| Crystal | Theory | Remark | Result |
|---|---|---|---|
| SiCN:H glass (27 at.% Si, 33 at.% C, 13 at.% N and 27 at.% H, density 2.168 g/cm³) | r2SCAN+rVV10 | a learned potential made the glass | Young's modulus E 126 GPa; mean coordination 3.58; average bond distance 1.803 Å; formation energy -0.0858 eV atom⁻¹; hydrostatic pressure -0.89 GPa |
| amorphous Si55H45 at 2.145 g/cm³ | r2SCAN+rVV10 | a learned potential made the glass | Young's modulus E 81.2 GPa; mean coordination 4.02; average bond distance 2.309 Å; formation energy 0.226 eV atom⁻¹; hydrostatic pressure 7.8 GPa |
| SiC0.512N0.927 glass (density 2.297 g/cm³) | r2SCAN+rVV10 | a learned potential made the glass | Young's modulus E 158 GPa; average bond distance 1.792 Å; formation energy -0.376 eV atom⁻¹; hydrostatic pressure -6.6 GPa |
| SiC2.476N1.286 glass (density 3.079 g/cm³) | r2SCAN+rVV10 | a learned potential made the glass | Young's modulus E 345 GPa; mean coordination 3.43; average bond distance 1.618 Å; formation energy -0.0528 eV atom⁻¹; hydrostatic pressure 11 GPa |
| SiB1.619C2.143 glass (density 2.609 g/cm³) | r2SCAN+rVV10 | a learned potential made the glass | Young's modulus E 295 GPa; average bond distance 1.753 Å; formation energy 0.169 eV atom⁻¹; hydrostatic pressure -5.5 GPa |
| SiCN:H glass (22 at.% Si, 18 at.% C, 21 at.% N and 39 at.% H, density 2.007 g/cm³) | r2SCAN+rVV10 | a learned potential made the glass | Young's modulus E 94.7 GPa; average bond distance 1.763 Å; formation energy -0.407 eV atom⁻¹; hydrostatic pressure -0.36 GPa |
| SiN0.299 glass (density 2.579 g/cm³) | r2SCAN+rVV10 | a learned potential made the glass | Young's modulus E 146 GPa; mean coordination 3.78; average bond distance 2.135 Å; formation energy -0.203 eV atom⁻¹; hydrostatic pressure 0.62 GPa |
| amorphous Si44H31N25 at 1.995 g/cm³ | r2SCAN+rVV10 | a learned potential made the glass | Young's modulus E 73.9 GPa; average bond distance 1.966 Å; formation energy -0.370 eV atom⁻¹; hydrostatic pressure -0.76 GPa |
| SiNOH glass (atomic ratio Si:N:O:H = 50:25:8:17, density 2.467 g/cm³) | r2SCAN+rVV10 | a learned potential made the glass | Young's modulus E 132 GPa; mean coordination 3.52; average bond distance 1.942 Å; formation energy -0.706 eV atom⁻¹; hydrostatic pressure 0.79 GPa |
| BN:H glass (59 at.% B, 14 at.% N and 27 at.% H, density 2.428 g/cm³) | r2SCAN+rVV10 | a learned potential made the glass | Young's modulus E 334 GPa; mean coordination 5.25; average bond distance 1.696 Å; formation energy -0.0738 eV atom⁻¹; hydrostatic pressure 21 GPa |
| C:H glass (78 at.% C and 22 at.% H, density 2.063 g/cm³) | r2SCAN+rVV10 | a learned potential made the glass | Young's modulus E 210 GPa; mean coordination 3.22; average bond distance 1.451 Å; formation energy 0.349 eV atom⁻¹; hydrostatic pressure 2.0 GPa |
| amorphous C48H27B25 at 2.213 g/cm³ | r2SCAN+rVV10 | a learned potential made the glass | Young's modulus E 240 GPa; mean coordination 3.85; average bond distance 1.569 Å; formation energy 0.271 eV atom⁻¹; hydrostatic pressure 11 GPa |